DFT results

C₂₀H₂₆N₄ in P1̄ by r2SCAN+rVV10 => number of electrons in occupied 2p states per C atom 2.9, occupied C 2p band center relative to the valence band maximum -4.27 eV, number of electrons in occupied 1s states per H atom 0.7, occupied H 1s band center relative to the valence band maximum -4.81 eV, number of electrons in occupied 2p states per N atom 3.2, occupied N 2p band center relative to the valence band maximum -3.96 eV
Hf2 Ir2 Y1 in I4/mmm by r²SCAN => interband part of Im ε(ω) at a photon energy of 0.5 eV 59, interband part of Im ε(ω) at a photon energy of 0.75 eV 32, interband part of Im ε(ω) at a photon energy of 1 eV 20, interband part of Im ε(ω) at a photon energy of 1.25 eV 21, interband part of Im ε(ω) at a photon energy of 1.5 eV 24, interband part of Im ε(ω) at a photon energy of 2 eV 15
Ce2 K1 Rb3 Se6 in C2/m by r2SCAN+rVV10 => conduction-band effective mass 46.00 m₀
TlTiO(PO4) in Pnna by r2SCAN shifted to the HSE06 gap => E_onset (direct absorption, α = 1/μm) 3.84 eV, calculated E_onset − Eg 0.27 eV, E_onset (direct absorption, α = 10/μm) 4.10 eV, direct optical absorption coefficient α at λ = 589 nm 0.00 per μm, ideal solar cell efficiency for a 0.5 μm thick absorber with direct absorption only 0.3 %